## Pa8HfS17 (space group C2/m)
DFT-r2SCAN results
ρλ along the worst axis: 156 ×10⁻¹⁶ Ω m²
transport spin polarization: 100 %

## Mg2Cr3TiS8 (space group #166)
DFT-r2SCAN results
Curie temperature TC: 110 K
mean-field transition temperature TMF: 182 K
paramagnetic Curie temperature θp: 164 K
energy span of the magnon dispersion: 93 meV
Dsw: 63 meV Å²
exchange stiffness parameter: 0.94 pJ/m